Calculated properties

| Compound | Space group | Case | Theory | Remark | Result |
|---|---|---|---|---|---|
| Q³ α-cristobalite SiO2(101) surface (4.9 SiOH nm⁻²) | - | band of the symmetric C-H stretch of CH3 bonded to N (6 modes per cell) at the reacting site after the step O-H* + Mo(NMe2)4 → O-Mo(NMe2)3* + HNMe2, 1.6 nm² cell | GGA-PBEsol | not checked against measurements; the product may have lower forms | integrated IR absorption intensity per cell, polarised along the surface normal 74 km/mol |
| Cu substituting for Co at the coincidence interface of B20 CoSi(001) with Ta-terminated WC-type TaN(0001) | - | substituting for Co 1.9 Å from the interface plane, one solute atom per 1.54 nm², matched at 8:21 surface cells, rotated by 0°, TaN strained by -0.5% and -1.5% | r²SCAN | not checked against measurements; an idealized interface, with no sites tried inside the TaN; r2SCAN probably overstates its magnetism; the host has moments that may be an artifact; the interface was relaxed in a higher electronic state | E_seg vs. substitutional solute in bulk CoSi (E_seg < 0: segregation favored) -0.37 eV |
| SiH3SiHSiH3 adsorbed on silicon-terminated PtSi(011) (lattice axes b < a < c) with a precoverage of 15.8 Si per nm² | - | 1.58 nm² cell | rev-vdW-DF2 | the surface itself rearranges; the layer rearranges into a lower form than its reference; the search may have missed a lower arrangement of the layer | shortest bond from adsorbate Si to surface Si 2.35 Å; d_max(Si-H) within the adsorbate 1.50 Å; Si–Si bond length in the adsorbate 2.35 Å |
| HfZrO4 | Pc | Ga on Hf's site next to Ga on Hf's site, polar orthorhombic phase, Hf and Zr in alternate (001) planes, charge -2, atom: Ga with 6 O at 1.94 to 2.28 Å, part of the defect | PBEsol ΔSCF on r²SCAN geometries | such values missed their lab check, which had only other elements | Ga 2p XPS chemical shift vs. Ga on the Hf site (q = -1) -0.17 eV |
| clean GaSb(110) slab | - | etch step *Ga + *SbH2 + HF(g) → *Ga-F + SbH3(g) (HF turning SbH2 into SbH3; once the site has reacted with 2 HF), 1.58 nm² cell | RPBE//r²SCAN+rVV10 | not checked against measurements; a better way to the gas may need less; the reference surface relaxed to a lower form | desorption energy of the volatile product -0.13 eV |
| vanadium nitride | P-6m2, no. 187 | vacancy-mediated migration of Mn, on N's site, paired with a vacancy of N, rich limits set by the pure elements or spontaneous vacancies, ignoring other compounds | RPBE on r²SCAN geometries | the same calculation in r2SCAN missed its lab check; a lower path may be missing; diffusion in real samples may be far faster | activation energy of diffusion with equilibrium vacancies, V-rich 3.63 eV; activation energy of diffusion with equilibrium vacancies, N-rich 5.58 eV |
| aqueous half-reaction [Cu(C2H3O2)3(H2O)2]⁻ + e⁻ ⇌ [Cu(C2H3O2)3]²⁻ + 2 H2O | - | ligand, in any protonation state: acetate | r²SCAN-D4/SMD//B3LYP-D4 with no outer waters and a literature proton hydration energy | the same calculation in ωB97M-V/SMD missed its lab check; the method's mean absolute error on like measurements is 0.26 V | E⁰ vs. standard hydrogen electrode -0.58 V |
| a-In-Zn-O (cation ratio In:Zn = 5:1) | - | O atom (neighbours In at 2.11 Å (which has 5 O), In at 2.12 Å (6 O), In at 2.13 Å (4 O); 2.41 Å from the defect) at an O vacancy (charge +2; the missing O was bonded to 4 In; nearest metals In at 2.4 Å, In at 2.4 Å, In at 2.6 Å, In at 2.7 Å and In at 3.6 Å) | r²SCAN with a full core hole | such values missed their lab check; a learned potential made the glass | defect-induced shift of the same atom's O K-edge onset -0.28 eV; shift in the center of gravity of the O K-edge absorption relative to the same atom without the defect -0.32 eV |
| clean (-111)-oriented monoclinic ZrO2 surface | - | C atom (bonded to 3 H and N; C-N 1.45 Å; one of 7 alike) of intact adsorbed Hf(NMe2)4, coverage 0.75 per nm² | PBEsol ΔSCF on r²SCAN+rVV10 geometries | not checked against measurements | C 1s core-level shift (CLS) vs. C bonded to 3 H and N in gas-phase TDMAH, averaged over 8 such atoms -0.52 eV |
| amorphous 1:3:2 indium-gallium-zinc oxide | - | O atom (bonded to 2 Ga and 2 Zn; to 1 Ga and 2 Zn without the defect; 2.85 Å from the defect) at an O vacancy holding one H (charge -1; as H on metal; the missing O was bonded to 2 Ga and 2 Zn; nearest metals Ga at 1.8 Å, Zn at 2.2 Å, Ga at 2.4 Å, Zn at 3.3 Å and Ga at 3.6 Å) | r²SCAN | such values missed their lab check; a learned potential made the glass; metals trap two of the electrons, and in HSE06 such forms are almost never as stable as charge +1 | C_Q (e²qQ/h) of ¹⁷O 1.21 MHz; quadrupole asymmetry parameter η 0.81 |
| Si3H8 on the Si-terminated (111) facet of TiSi2 (C54 structure) after preadsorption of 10.3 CH3 per nm² | - | 1.36 nm² cell | rev-vdW-DF2 | this method missed its lab check on clean surfaces; the surface itself rearranges; it may split as it lands; the layer has a lower arrangement that the search missed; may include a further rebuilding of the surface | adsorption energy E_ads (negative = bound) -0.46 eV |
| 6-layer MoS2 with the layer registry AbA/BcB/CaC/BcB/CaC/BcB | - | sites lettered from the bottom, anions in capitals | r²SCAN+rVV10 | not checked against measurements | layer 6 contribution to the VBM (layers counted from the bottom) 4 %; conduction band minimum at K relative to the top vacuum level -4.439 eV; wavefunction weight on layer 1 from the bottom at the conduction band edge Ec 100 %; wavefunction weight on layer 2 from the bottom at the conduction band edge Ec 0.00 %; wavefunction weight on layer 3 from the bottom at the conduction band edge Ec 0.00 %; wavefunction weight on layer 4 from the bottom at the conduction band edge Ec 0.00 % |
| amorphous Ga2O3 | - | Ga atom (bonded to 4 O; 3.93 Å from the defect) at an O vacancy with one H 2.6 Å away (charge -1; as H on metal; the missing O was bonded to 4 Ga; the metals nearest to the vacant site are Ga at 1.5 Å, Ga at 1.8 Å, Ga at 2.3 Å, Ga at 2.3 Å and Ga at 3.3 Å) | r²SCAN | not checked against measurements; a learned potential made the glass; metals trap two of the electrons; without the cell's charged background, about 0.2 eV higher per unit of positive charge; with the core hole its sign may differ | initial-state Ga 1s binding energy relative to the average for gallium in the defect-free film 0.00 eV; initial-state Ga 1s core-level binding energy shift relative to the same atom in the defect-free structure -0.26 eV |
| hafnium silicate | I41/amd, no. 141 | Mn at the Hf position (Mn_Hf), net spin 5 μB at charge +2 and 4 μB at charge +1 | HSE | the spin is unsure; from an extrapolated curve; such values missed their lab check | lattice relaxation energy in charge state +2, starting from the relaxed structure of charge state +1 1.28 eV |
| clean Si(001)-2×1, strained by +1.5% in its plane | - | reaction SiH3CH3(g) → SiH2CH3* + H* (dissociative adsorption) at the two atoms of one dimer (bare Si and bare Si), 2.44 nm² cell | RPBE//r²SCAN+rVV10 | not checked against measurements | pre-reaction adsorption energy, negative when bound 0.04 eV |
| aqueous reaction C6H5F3Si (SMILES F[Si](F)(F)c1ccccc1) + H2O → SiF3(OH) + C6H6 (SMILES c1ccccc1) | - | undissociated molecules at 1 mol/L in pure water, no explicit solvent | ωB97M-V/C-PCM//B3LYP-D4 | checked against only a few measurements | change in Gibbs energy on reaction at 25 °C -105.0 kJ mol⁻¹ |
| Zr-site co-substituted BaZrO3 perovskite (1 Ga + 1 Ta, 8-f.u. cell) | - | lowest arrangement found, stress-free, space group P4/m, pseudocubic axes a ≤ b ≤ c | PBEsol on r²SCAN+rVV10 geometries | this method missed its lab check; its symmetry isn't settled | high-frequency dielectric constant along a 4.96; optical dielectric constant along the b axis 4.97; optical permittivity ε∞ along c 4.97 |
| gaseous SbO2F | - | name: fluorodioxoantimony | binary-encounter-Bethe (BEB) theory on G0W0 levels//ωB97X-D3(BJ) | not checked against measurements | total ionisation cross section σ_ion for 200 eV electrons 6.72 Å²; total ionisation cross section σ_ion for 500 eV electrons 4.20 Å²; total ionisation cross section σ_ion for 1000 eV electrons 2.61 Å² |
| two-step (AB) thermal ALD of Rh on single-crystal Rh(111), A = RhH(PF3)4, B = H2O | - | doses: 10 Pa for 2 s then 100 Pa for 10 s, with 5 s purges | a mean-field microkinetic model on rev-vdW-DF2 (worse than guessing on published processes) | this model missed its lab check; no growth of Rh, with solid Rh2P favoured; that may be false, as this functional puts deposition too far uphill | net Rh GPC at 100 °C 0.032 atoms/nm² |
| wurtzite GaN | P63mc | Mn on Ga's site next to S on N's site, charge 0, spin 5/2, about Cs symmetry, nucleus: N with 3 Ga at 1.91 Å and 1 Mn at 2.03 Å, 2.03 Å from the atom with the most spin | r²SCAN on HSE06 geometries | - | ¹⁴N quadrupole coupling constant e²qQ/h -1.65 MHz; net spin within the atom's Voronoi cell 0.084 electrons |
| the reaction RuCp2* → Ru(Cp)* + (Cp)* on Ru(10-15) precovered with 1.8 (Cp) per nm² | - | 1.69 nm² cell | RPBE//rev-vdW-DF2 | - | apparent activation energy relative to the gas-phase reactant 0.75 eV |
| amorphous In-Ga oxide (In:Ga = 1:5) | - | O atom (neighbours Ga at 1.86 Å (which has 4 O), Ga at 1.87 Å (4 O), Ga at 1.94 Å (5 O)), defect-free, quenched sample 3, 1 eV broadening, energy scale calibrated to ZnO's measured peak | LAK with a full core hole on r²SCAN geometries | such values missed their lab check; a learned potential made the glass | oxygen K-edge XAS onset (0.25 Mb cross-section threshold) 532.74 eV; O K-edge absorption centroid position in the 528–548 eV window 538.71 eV; O K-edge XANES peak energy (peak 1 of 4) 534.5 eV; hν at the 2nd of 4 O K-edge absorption maxima 536.2 eV; O K-edge absorption peak energy (3rd of 4 peaks) 538.2 eV; oxygen K-edge absorption peak energy (4th of 4 peaks) 544.0 eV |
| osmium | P63/mmc, no. 194 | interstitial F atom (F_i), most stable site, F next to 4 Os, F taken from HF with release of H2 | RPBE on rescaled r²SCAN geometries | not checked against measurements | E_sol (no ZPE) 8.10 eV; energy of dissolution (r2SCAN ZPVE included) 8.09 eV |
| parallel bilayer of H-WTe2 on SnS2 in AbC CaC stacking | - | sites lettered from the bottom, anions in capitals, strained to a common lattice | rev-vdW-DF2 | not checked against measurements; rough, as the gap is nearly or fully closed | dipole potential step (upper vacuum relative to lower vacuum) 398.8 mV |